r2SCAN predicts that K₂TiBr₄I₂ (C2/m) has a mass density of 3.697 g/cm³, a mean distance to the closest neighbouring atom of 2.775 Å, a cell length a of 13.25 Å, a b lattice parameter of 7.461 Å, a cell length c of 7.649 Å and a β angle of the conventional unit cell of 123.8 °. rev-vdW-DF2 gives TiMoGe (Pnma) an electronic DOS in a window of about ±0.4 eV centered on the Fermi energy of 0.565 states/eV per atom. r2SCAN gives anti-CdI2-type ditantalum carbide a bulk modulus B0 of 272 GPa. HSE06 predicts that BaReF₆ (R-3) has a maximum local spin moment of 2.698 μB.